Computed values

AlCl3 adsorbed on Si(111), with one Cl on each top Si atom, coverage 0.87 per nm², intact / r2SCAN+rVV10 / closest-contact distance between adsorbate Al and surface Cl atoms not bonded to each other 3.68 angstrom / maximum change in Al–Cl bond length upon adsorption 0.004 angstrom